Computed values

According to r²SCAN + harmonic transition-state theory, a-HfO2/a-In2O3 interface with a nearby oxygen vacancy (2.6 Å into the amorphous In2O3 from interface 2, total charge 0, reaction: the O vacancy + H2 → 2 H on its cations) (remark: one path at one site in one model; may include a change elsewhere in the stack; only H's modes are counted; no tunnelling; not checked against measurements) has a kinetic isotope effect on the reverse rate, hydrogen over deuterium (at 125 °C) of 2.0 and a kinetic isotope effect on the reverse rate, hydrogen over deuterium (at 400 °C) of 1.6. At the r²SCAN + harmonic transition-state theory level, a Si dangling bond with three Si back-bonds in the near-interface region of Si(001) covered by Si2N2O (1.0 Å into the Si from interface 2, total charge -1, reaction: Si-H + H in a bond of the channel → bare Si + H2) (remark: one path at one site in one model; the bonds that change differ from those named; the products have a lower arrangement; only H's modes are counted, with one too many at the saddle; no tunnelling; the same calculation in HSE06 missed its lab check) shows a kinetic isotope effect on the reverse rate, hydrogen over deuterium (at 125 °C) of 1.7 and a kinetic isotope effect on the reverse rate, hydrogen over deuterium (at 400 °C) of 1.5. According to r²SCAN + harmonic transition-state theory, regular O site near the interface between amorphous InGaZnO4 and amorphous SiO2 on top of it, model 2 (2.1 Å into the amorphous InGaZnO4 from interface 2, total charge +1, reaction: O-H → H on another O, sought towards the channel's middle) (remark: one path at one site in one model; an end point may not be fully relaxed; only H's modes are counted; no tunnelling; not checked against measurements) has a kinetic isotope effect on the reverse rate, hydrogen over deuterium (at 125 °C) of 2.6 and a kinetic isotope effect on the reverse rate, hydrogen over deuterium (at 400 °C) of 1.8. According to r²SCAN + harmonic transition-state theory, an N vacancy near the interface of Si3N4 on the polar faces of Al0.25Ga0.75N (1.2 Å into the amorphous Si3N4 from interface 1, the metal face, (0001), of Al0.25Ga0.75N against Si3N4, total charge +2, reaction: H in the N vacancy → the vacancy + H on a nearby anion) (remark: one path at one site in one model; a higher saddle may be missing; more than one step, with one saddle converged; the products have a lower arrangement; only H's modes are counted, with one too many at the saddle; no tunnelling; not checked against measurements) has a kinetic isotope effect on the reverse rate, hydrogen over deuterium (at 125 °C) of 1.2 and a kinetic isotope effect on the reverse rate, hydrogen over deuterium (at 400 °C) of 1.1. According to r²SCAN + harmonic transition-state theory, an O vacancy near an interface of the HfO2/SiO2/Si(001) stack (0.1 Å into the amorphous HfO2 from interface 2, the first interface of SiO2 with HfO2, total charge +1, reaction: H in the O vacancy → the vacancy + H on a nearby anion) (remark: one path at one site in one model; the products have a lower arrangement; only H's modes are counted, with one too many at the saddle; no tunnelling; not checked against measurements) has a kinetic isotope effect on the reverse rate, hydrogen over deuterium (at 125 °C) of 2.2 and a kinetic isotope effect on the reverse rate, hydrogen over deuterium (at 400 °C) of 1.5. According to r²SCAN + harmonic transition-state theory, an O vacancy defect near the interface of an amorphous Al2O3 film with a β-Ga2O3(-201) substrate (1.1 Å into the amorphous Al2O3 from interface 1, total charge +2, reaction: H in the O vacancy + H on a nearby anion → the vacancy + H2) (remark: one path at one site in one model; the products have a lower arrangement; only H's modes are counted; no tunnelling; not checked against measurements) has a kinetic isotope effect on the reverse rate, hydrogen over deuterium (at 125 °C) of 1.9 and a kinetic isotope effect on the reverse rate, hydrogen over deuterium (at 400 °C) of 1.8. At the r²SCAN + harmonic transition-state theory level, a Si_3≡Si• centre near the interface of SiO2 on Si0.75Ge0.25(001) strained to Si (0.8 Å into the Si0.75Ge0.25 from interface 2, total charge 0, reaction: Si• + H2O → Si-OH + H) (remark: one path at one site in one model; the bonds that change differ from those named; the released atom ends up bonded, not free; only H's modes are counted; no tunnelling; not checked against measurements) shows a kinetic isotope effect on the reverse rate, hydrogen over deuterium (at 125 °C) of 2.1 and a kinetic isotope effect on the reverse rate, hydrogen over deuterium (at 400 °C) of 1.7. At the r²SCAN + harmonic transition-state theory level, the Ge_2Si≡Ge• defect near the interface of SiO2 on unstrained Si0.25Ge0.75(001) (0.5 Å into the Si0.25Ge0.75 from interface 2, total charge 0, reaction: Ge• + H2 → Ge-H + H) (remark: one path at one site in one model; the released atom ends up bonded, not free; only H's modes are counted, with one too many at the saddle; no tunnelling; the same calculation in HSE06 missed its lab check) shows a kinetic isotope effect on the reverse rate, hydrogen over deuterium (at 125 °C) of 2.0 and a kinetic isotope effect on the reverse rate, hydrogen over deuterium (at 400 °C) of 1.4. According to r²SCAN + harmonic transition-state theory, ordinary oxygen site in the vicinity of the interface of amorphous HfO2 on amorphous InGaZnO4 (6.4 Å into the amorphous InGaZnO4 from interface 1, total charge +1, reaction: O-H → H on another O, sought towards the channel's middle) (remark: one path at one site in one model; only H's modes are counted, with one too many at the saddle; no tunnelling; not checked against measurements) has a kinetic isotope effect on the reverse rate, hydrogen over deuterium (at 125 °C) of 2.4 and a kinetic isotope effect on the reverse rate, hydrogen over deuterium (at 400 °C) of 1.6. At the r²SCAN + harmonic transition-state theory level, a regular O atom near the interface of an amorphous Al2O3 film on a bixbyite In2O3(001) surface (3.1 Å into the amorphous Al2O3 from interface 2, total charge +1, reaction: O-H → H on another O, sought towards the channel's middle) (remark: one path at one site in one model; may include a change elsewhere in the stack; an end point may not be fully relaxed; the products have a lower arrangement; only H's modes are counted; no tunnelling; not checked against measurements) shows a kinetic isotope effect on the reverse rate, hydrogen over deuterium (at 125 °C) of 3.5 and a kinetic isotope effect on the reverse rate, hydrogen over deuterium (at 400 °C) of 2.3. At the r²SCAN + harmonic transition-state theory level, unsaturated Si bond on an Si atom bonded to one Ge, one O and one Si near the interface of HfO2/SiO2 on Si0.75Ge0.25(001) with the in-plane lattice constant of Si (0.6 Å into the Si0.75Ge0.25 from interface 1, the upper (001) face of Si0.75Ge0.25 against SiO2, total charge 0, reaction: Si• + NH3 → Si-NH2 + H) (remark: one path at one site in one model; the bonds that change differ from those named; the released atom ends up bonded, not free; the products have a lower arrangement; only H's modes are counted; no tunnelling; not checked against measurements) shows a kinetic isotope effect on the reverse rate, hydrogen over deuterium (at 125 °C) of 2.2 and a kinetic isotope effect on the reverse rate, hydrogen over deuterium (at 400 °C) of 1.7. At the r²SCAN + harmonic transition-state theory level, near-interface Si dangling bond (back bonds: 2 N, 1 O) in Si4O5N2 on Si(001) (1.9 Å into the amorphous Si4O5N2 from interface 1, total charge +1, reaction: Si-H + H on an anion → bare Si + H2) (remark: one path at one site in one model; the bonds that change differ from those named; only H's modes are counted; no tunnelling; not checked against measurements) shows a kinetic isotope effect on the reverse rate, hydrogen over deuterium (at 125 °C) of 2.0 and a kinetic isotope effect on the reverse rate, hydrogen over deuterium (at 400 °C) of 2.0.